{"formula": "SrSe3", "sg": "P42/ncm", "xc": "r2SCAN+rVV10", "volumetric mass density [g/cm³]": 5.12, "E_coh per atom [eV/atom]": 3.62}
{"formula": "BaAl3", "sg": "Cmcm", "xc": "r2SCAN", "volumetric mass density [g/cm³]": 3.45, "E_compound − E_competing phases [meV per atom]": 28, "E_coh per atom [eV/atom]": 3.46, "total DOS at the Fermi energy [per eV per atom]": 0.39}
{"formula": "Bi2NiO6", "sg": "Pbcn", "xc": "r2SCAN+U", "volumetric mass density [g/cm³]": 8.54, "total DOS at the Fermi energy [per eV per atom]": 0.033}
{"formula": "orthorhombic Ti3Sr3O8", "sg": "Pmma, No. 51", "xc": "r2SCAN", "volumetric mass density [g/cm³]": 4.91, "E_compound − E_competing phases [meV per atom]": 34, "E_coh per atom [eV/atom]": 6.29, "total DOS at the Fermi energy [per eV per atom]": 0.19}
{"formula": "orthorhombic Ta4TmB10", "sg": "Cmmm, No. 65", "xc": "r2SCAN", "volumetric mass density [g/cm³]": 11.72, "E_compound − E_competing phases [meV per atom]": 50, "total DOS at the Fermi energy [per eV per atom]": 0.24}
{"formula": "monoclinic CoMg2H6", "sg": "Cm, No. 8", "xc": "r2SCAN", "volumetric mass density [g/cm³]": 2.39, "E_compound − E_competing phases [meV per atom]": 22, "E_coh per atom [eV/atom]": 2.71}
{"formula": "Zr4AlN2", "sg": "Cmcm", "xc": "r2SCAN", "volumetric mass density [g/cm³]": 6.29, "E_compound − E_competing phases [meV per atom]": 53, "E_coh per atom [eV/atom]": 6.42, "total DOS at the Fermi energy [per eV per atom]": 0.37}
{"formula": "monoclinic Bi2Ca3Te6", "sg": "P2/m, No. 10", "xc": "r2SCAN+rVV10", "volumetric mass density [g/cm³]": 5.70, "E_compound − E_competing phases [meV per atom]": 13}
{"formula": "cubic MnMgRb2F6", "sg": "Fm-3m, No. 225", "xc": "r2SCAN+U", "volumetric mass density [g/cm³]": 4.24, "E_compound − E_competing phases [meV per atom]": -1}
{"formula": "tetragonal Zn5Pd6", "sg": "I4/mmm, No. 139", "xc": "r2SCAN", "volumetric mass density [g/cm³]": 10.40, "E_compound − E_competing phases [meV per atom]": 0, "E_coh per atom [eV/atom]": 3.47, "total DOS at the Fermi energy [per eV per atom]": 0.23}
{"formula": "tetragonal Fe2MoSi5", "sg": "P-4n2, No. 118", "xc": "r2SCAN", "volumetric mass density [g/cm³]": 5.71, "E_compound − E_competing phases [meV per atom]": 167, "E_coh per atom [eV/atom]": 4.97}
{"formula": "orthorhombic Ge4S5", "sg": "Cmcm, No. 63", "xc": "r2SCAN+D4", "volumetric mass density [g/cm³]": 3.35, "E_compound − E_competing phases [meV per atom]": 32}
{"formula": "AlNOF4", "sg": "Cmcm", "xc": "r2SCAN+rVV10", "volumetric mass density [g/cm³]": 2.64, "E_compound − E_competing phases [meV per atom]": 20, "E_coh per atom [eV/atom]": 4.58}
{"formula": "tetragonal AlReSi", "sg": "I4mm, No. 107", "xc": "r2SCAN", "volumetric mass density [g/cm³]": 9.92, "E_compound − E_competing phases [meV per atom]": 14, "E_coh per atom [eV/atom]": 5.78}
{"formula": "monoclinic TiZrO4", "sg": "P2/c, No. 13", "xc": "r2SCAN", "volumetric mass density [g/cm³]": 5.30, "E_compound − E_competing phases [meV per atom]": 5, "E_coh per atom [eV/atom]": 7.15, "expt.": "TiZrO4 (orthorhombic, Pbcn): density = 5.15 g/cm³ (theoretical density from unit cell)"}
{"formula": "KBiTi2O6", "sg": "R3", "xc": "r2SCAN", "volumetric mass density [g/cm³]": 5.90, "E_coh per atom [eV/atom]": 5.60, "expt.": "K0.5Bi0.5TiO3 (alloy, tetragonal, P4mm): density = 5.77 g/cm³ (ceramic, 298 K, X-ray density, powder XRD Rietveld)"}
{"formula": "monoclinic Sn3Ge", "sg": "P2/c, No. 13", "xc": "r2SCAN", "volumetric mass density [g/cm³]": 5.39, "E_compound − E_competing phases [meV per atom]": 48}
{"formula": "trigonal Mg12SeS22", "sg": "P3, No. 143", "xc": "HSE06", "volumetric mass density [g/cm³]": 2.64, "E_compound − E_competing phases [meV per atom]": 48}
{"formula": "CuAlTe2", "sg": "I-42d", "xc": "r2SCAN", "volumetric mass density [g/cm³]": 5.24, "E_compound − E_competing phases [meV per atom]": -35, "E_coh per atom [eV/atom]": 3.43, "expt.": "density = 5.47 g/cm³ (chalcopyrite, 298 K)"}
{"formula": "monoclinic Mo4V3Sr3S14F3", "sg": "Pm, No. 6", "case": "without spin polarization", "xc": "r2SCAN", "volumetric mass density [g/cm³]": 4.12, "E_coh per atom [eV/atom]": 4.84}
{"formula": "cubic PtSrGe", "sg": "P2_13, No. 198", "xc": "r2SCAN", "volumetric mass density [g/cm³]": 8.11, "E_compound − E_competing phases [meV per atom]": -95, "E_coh per atom [eV/atom]": 4.78, "total DOS at the Fermi energy [per eV per atom]": 0.182}
{"formula": "cubic InHg", "sg": "Pm-3m, No. 221", "xc": "PBEsol", "volumetric mass density [g/cm³]": 10.71, "total DOS at the Fermi energy [per eV per atom]": 0.47}
{"formula": "monoclinic Hf8AgLaCa2Ba4O24", "sg": "Pm, No. 6", "xc": "r2SCAN", "volumetric mass density [g/cm³]": 8.05, "E_compound − E_competing phases [meV per atom]": 49, "E_coh per atom [eV/atom]": 6.97}
{"formula": "HgIn2Se4", "sg": "P-42m", "xc": "r2SCAN+rVV10", "volumetric mass density [g/cm³]": 6.19, "E_compound − E_competing phases [meV per atom]": -12, "E_coh per atom [eV/atom]": 2.98, "expt.": "HgIn2Se4 (defect chalcopyrite, I-4): density = 6.3 g/cm³"}
{"formula": "tetragonal SnCdPd2Ba", "sg": "P4/nmm, No. 129", "xc": "r2SCAN", "volumetric mass density [g/cm³]": 7.86, "E_compound − E_competing phases [meV per atom]": 111, "E_coh per atom [eV/atom]": 3.49, "total DOS at the Fermi energy [per eV per atom]": 0.39}
{"formula": "trigonal In11Nb2S4", "sg": "P-3m1, No. 164", "xc": "r2SCAN", "volumetric mass density [g/cm³]": 6.40, "E_compound − E_competing phases [meV per atom]": 35, "E_coh per atom [eV/atom]": 3.46, "total DOS at the Fermi energy [per eV per atom]": 0.43}
{"formula": "orthorhombic AuK2P", "sg": "Cmcm, No. 63", "xc": "r2SCAN", "volumetric mass density [g/cm³]": 4.54, "E_compound − E_competing phases [meV per atom]": -60, "E_coh per atom [eV/atom]": 2.73}
{"formula": "monoclinic Ti15ScNaO32", "sg": "Pm, No. 6", "xc": "B3LYP", "volumetric mass density [g/cm³]": 3.68, "E_compound − E_competing phases [meV per atom]": 9}
{"formula": "tetragonal ZnW3V6", "sg": "P4/mmm, No. 123", "xc": "r2SCAN", "volumetric mass density [g/cm³]": 10.83, "E_compound − E_competing phases [meV per atom]": 33, "E_coh per atom [eV/atom]": 5.38, "total DOS at the Fermi energy [per eV per atom]": 0.82}
{"formula": "triclinic AlBa3N3", "sg": "P-1, No. 2", "xc": "r2SCAN", "volumetric mass density [g/cm³]": 5.65, "E_coh per atom [eV/atom]": 4.31}
{"formula": "cubic Ru3Ba2O9", "sg": "I23, No. 197", "xc": "r2SCAN", "volumetric mass density [g/cm³]": 5.76, "E_compound − E_competing phases [meV per atom]": -6, "E_coh per atom [eV/atom]": 5.27, "total DOS at the Fermi energy [per eV per atom]": 0.12}
{"formula": "Na2MgTe2", "sg": "Ibam", "xc": "r2SCAN+rVV10", "volumetric mass density [g/cm³]": 3.54, "E_coh per atom [eV/atom]": 2.89}